HfSnO₄ [#29] | r2SCAN+rVV10 | density: 9.10 g/cm³ | cohesive energy: 6.43 eV/atom
Ba₂LaTi₃H₃O₆ [#164] | r2SCAN | shear modulus: 63 GPa | Young's modulus: 162 GPa
Co2Rh [P-3m1], (0001) surface | r2SCAN+rVV10 | surface energy: 2.37 J/m2
GaRuO₄ [#65] | r2SCAN | energy of formation: -1.45 eV/atom
MoNi₂Si₂ [#61] | r2SCAN | density: 7.53 g/cm³ | energy above competing phases: 36 meV/atom | cohesive energy: 5.33 eV/atom | states at Fermi level: 0.33 per eV per atom
Ni₃CuGe₃Si [#6] | PBEsol | shear modulus: 53 GPa | Young's modulus: 142 GPa
Zn₃GeO₅ [#194] | r2SCAN | net moment: 0.00 μB/atom
LaMgGaTe4 [Pnma] | r2SCAN+rVV10 | shear modulus: 11 GPa | Young's modulus: 31 GPa
RaAu2SnS4 [Pban] | r2SCAN | volume: 28.6 Å³/atom
AlZrMoS₅ [#143] | r2SCAN+rVV10 | net moment: 0.00 μB/atom
Ta₃Te [#12] | r2SCAN | volume: 22.4 Å³/atom
WGa₉ [#123] | r2SCAN | net moment: 0.00 μB/atom